Computed values

## the aqueous cleavage of the Si-O bond of SiF3-OSn(OH)3 (a cluster model of a silicate of Sn) by F⁻, 3 further explicit waters, etchant at 1 mol/L, associative path
r²SCAN-D4/SMD//B3LYP-D4 results
remark: this method missed its lab check; includes the metal's uptake of water; the metal may hold too few waters; forms with a further bridge, which can be much lower, were left out
G(reactant complex) − G(separated reactants) at 25 °C: -59.4 kJ mol⁻¹
ΔG‡(TS1) vs. separated reactants (Si–F formation, 25 °C): -47.3 kJ mol⁻¹
free-energy difference at 25 °C (first intermediate, an adduct, minus separated reactants): -65.2 kJ mol⁻¹
ΔG(TS2, 2 H transfers) vs. separated reactants at 25 °C: -49.6 kJ mol⁻¹
ΔG(IM2) relative to isolated reactants (adduct, T = 25 °C): -63.0 kJ mol⁻¹
Gibbs energy ΔG of transition state 3 (silicon–oxygen bond formation) at 25 °C with respect to the reactants at infinite separation: -44.6 kJ mol⁻¹

## breaking of the Al-N bond in a cluster model of AlN, Al(OH)F(H2O)-NHAl(OH)2(H2O), on reaction with H3PO4 in the aqueous phase, 3 additional explicit H₂O, etchant at 1 mol L⁻¹, path starting with binding of the new group at the metal center
LC-ωPBE-D3(BJ)/SMD//B3LYP-D4 results
remark: this method missed its lab check; includes the metal's uptake of water; the metal may hold too few waters; forms with a further bridge, which can be much lower, were left out
G(reactant complex) − G(separated reactants) at 25 °C: -28.2 kJ mol⁻¹
ΔG‡(TS1) vs. separated reactants (Al–O formation, 25 °C): -14.7 kJ mol⁻¹
ΔG of the intermediate vs. separated reactants (bond intact, new ligand other than H2O on the metal, 25 °C): -72.6 kJ mol⁻¹
ΔGPC relative to isolated reactants (T = 25 °C): -112.7 kJ mol⁻¹

## the aqueous cleavage of the Si-Cl bond of Si(SiH3)3-Cl (a cluster model of silicon after a halogen's etch) by OH⁻, 1 further explicit water, etchant at 1 mol/L, direct path with no adduct
ωB97M-V/C-PCM//B3LYP-D4 results
remark: this method missed its lab check; with so few waters the separated reactants lie too high, so the etchant seems too reactive
G(reactant complex) − G(separated reactants) at 25 °C: 30.1 kJ mol⁻¹
ΔGPC relative to isolated reactants (T = 25 °C): -129.2 kJ mol⁻¹

## the aqueous cleavage of the Si-O bond of Si(CH2Cl)(CH3)2-OSiH3 (a cluster model of a silylated oxide or low-k film) by water, 3 further explicit waters, in pure water, associative path
PBE0-D3(BJ)/SMD//B3LYP-D4 results
remark: this method missed its lab check
G(reactant complex) − G(separated reactants) at 25 °C: 20.3 kJ mol⁻¹
ΔG‡(TS1) vs. separated reactants (Si–O formation, 25 °C): 129.7 kJ mol⁻¹
free-energy difference at 25 °C (first intermediate, an adduct, minus separated reactants): 123.3 kJ mol⁻¹
ΔG(IM2) relative to isolated reactants (adduct, T = 25 °C): 128.7 kJ mol⁻¹
free energy of TS3 with respect to the isolated reactants at 25 °C for Si–O bond cleavage with 2 hydrogen transfers: 127.9 kJ mol⁻¹
ΔGPC relative to isolated reactants (T = 25 °C): 26.2 kJ mol⁻¹

## aqueous-phase Ti–O bond breaking by the OH⁻ anion in titanium silicate modeled by the Ti(OSiH3)2(OH)-OSiH3 cluster, hydrolysis in 1 M etchant with 3 extra explicit solvent waters
LC-ωPBE-D3(BJ)/SMD//B3LYP-D4 results
remark: this method missed its lab check; includes the metal's uptake of water; the metal may hold too few waters; forms with a further bridge, which can be much lower, were left out
G(reactant complex) − G(separated reactants) at 25 °C: -25.5 kJ mol⁻¹
ΔG‡ (Ti–O cleavage, 25 °C, vs. separated reactants): 4.3 kJ mol⁻¹
ΔGPC relative to isolated reactants (T = 25 °C): -11.1 kJ mol⁻¹

## breaking by F⁻ in the presence of NH4⁺, in water, of the Si-Si bond of an edge Si(OH)2-Si on a ten-atom silicon cage capped with H (a (100)-face cluster model of silicon), 1 M pre-complexed etchant, +3 explicit H2O, associative route
PBE0-D3(BJ)/SMD//B3LYP-D4 results
remark: this method missed its lab check
G(reactant complex) − G(separated reactants) at 25 °C: 2.4 kJ mol⁻¹
ΔG‡(TS1) vs. separated reactants (Si–F formation, 25 °C): 37.8 kJ mol⁻¹
free-energy difference at 25 °C (first intermediate, an adduct, minus separated reactants): 26.6 kJ mol⁻¹
ΔG‡ of TS2 (Si–Si scission, 25 °C) measured from the separated reactants: 33.1 kJ mol⁻¹
Gibbs free energy of the second intermediate (bond cleaved, new group on the central atom) relative to the separated reactants at 25 °C: 17.6 kJ mol⁻¹
relative Gibbs energy of the third transition state (hydrogen transfer, 25 °C, separated reactants = 0): 24.8 kJ mol⁻¹

## breaking of the Ge-O bond in a cluster model of GeO2, Ge(OH)3-OGe(OH)3, on reaction with HF in the aqueous phase, 2 additional explicit water molecules, 1 M etchant, associative mechanism
ωB97M-V/C-PCM//B3LYP-D4 results
remark: this method missed its lab check
G(reactant complex) − G(separated reactants) at 25 °C: 27.6 kJ mol⁻¹
Gibbs free energy of the first transition state (Ge-F bond formation and H transfer) relative to the separated reactants at 25 °C: 47.9 kJ mol⁻¹
free-energy difference at 25 °C (first intermediate, an adduct, minus separated reactants): 30.6 kJ mol⁻¹
ΔG(IM2) relative to isolated reactants (adduct, T = 25 °C): 10.5 kJ mol⁻¹
ΔGPC relative to isolated reactants (T = 25 °C): 20.7 kJ mol⁻¹

## the aqueous cleavage of the Ge-Si bond of Ge(OH)3-SiH3 (a cluster model of SiGe) by F⁻ with NH4⁺, 3 further explicit waters, etchant at 1 mol/L, its parts already together, associative path
ωB97M-V/C-PCM//B3LYP-D4 results
remark: this method missed its lab check
G(reactant complex) − G(separated reactants) at 25 °C: 9.4 kJ mol⁻¹
ΔG‡(TS1) vs. separated reactants (Ge–F formation, 25 °C): 19.5 kJ mol⁻¹
Gibbs free energy change for forming the intermediate adduct from the separated reactants at 25 °C: 13.7 kJ mol⁻¹
free energy of the second transition state (Ge–Si bond breaking and hydrogen transfer) with respect to the isolated reactants at 25 °C: 140.7 kJ mol⁻¹
ΔGPC relative to isolated reactants (T = 25 °C): -19.9 kJ mol⁻¹

## neutral aqueous hydrolysis of MoO2(OH)–OMoO2OH (a cluster mimicking MoO3) at the Mo–O bond, neat H₂O, hydrolytic route, 4 added explicit H₂O
r²SCAN-D4/SMD//B3LYP-D4 results
remark: this method missed its lab check; includes the metal's uptake of water; the metal may hold too few waters; forms with a further bridge, which can be much lower, were left out
G(reactant complex) − G(separated reactants) at 25 °C: -17.1 kJ mol⁻¹
ΔG‡ (Mo–O cleavage, 25 °C, vs. separated reactants): -0.3 kJ mol⁻¹
ΔGPC relative to isolated reactants (T = 25 °C): -0.6 kJ mol⁻¹

## the aqueous oxidation of the Si-Si bond of Si(OH)3-Si(SiH3)3 (a cluster model of silicon) by peracetic acid, 3 further explicit waters, etchant at 1 mol/L, multistep oxidation
PBE0-D3(BJ)/SMD//B3LYP-D4 results
remark: this method missed its lab check
G(reactant complex) − G(separated reactants) at 25 °C: 9.2 kJ mol⁻¹
Gibbs free energy of the first transition state (Si-O bond formation and H transfer) relative to the separated reactants at 25 °C: 69.0 kJ mol⁻¹
free-energy difference at 25 °C (first intermediate, an adduct, minus separated reactants): 58.0 kJ mol⁻¹
ΔG(IM2) relative to isolated reactants (adduct, T = 25 °C): 47.2 kJ mol⁻¹
third-transition-state Gibbs energy measured from the separated reactants, for formation of the Si-O bond, breaking of the Si-Si and O-O bonds and transfer of H, 25 °C: 56.2 kJ mol⁻¹
ΔGPC relative to isolated reactants (T = 25 °C): -483.0 kJ mol⁻¹

## the aqueous cleavage of the Si-O bond of SiF3-OSi(OH)3 (a cluster model of SiO2) by HF, 1 further explicit water, etchant at 1 mol/L, associative path
LC-ωPBE-D3(BJ)/SMD//B3LYP-D4 results
remark: this method missed its lab check
G(reactant complex) − G(separated reactants) at 25 °C: 25.8 kJ mol⁻¹
Gibbs free energy of the first transition state (Si-F bond formation and H transfer) relative to the separated reactants at 25 °C: 35.9 kJ mol⁻¹
free-energy difference at 25 °C (first intermediate, an adduct, minus separated reactants): 23.0 kJ mol⁻¹
ΔG‡(TS2, H transfer) measured from the separated reactants at 25 °C: 27.4 kJ mol⁻¹
ΔGPC relative to isolated reactants (T = 25 °C): 31.9 kJ mol⁻¹

## aqueous cleavage of the Si-H bond of SiH-H on an edge of a ten-atom cage cut from silicon and capped with H, as on a (100) face (a cluster model of silicon) by water (helped by NH3), 3 additional explicit water molecules, 1 M etchant, associative mechanism
ωB97M-V/SMD//B3LYP-D4 results
remark: this method missed its lab check
G(reactant complex) − G(separated reactants) at 25 °C: 27.0 kJ mol⁻¹
Gibbs free energy of the first transition state (Si-O bond formation and H transfer) relative to the separated reactants at 25 °C: 79.3 kJ mol⁻¹
Gibbs free energy change for forming the intermediate adduct from the separated reactants at 25 °C: 55.8 kJ mol⁻¹
G_rel of the second TS (Si–H bond rupture with H transfer, 25 °C, zero at the isolated reactants): 95.7 kJ mol⁻¹
ΔGPC relative to isolated reactants (T = 25 °C): -25.4 kJ mol⁻¹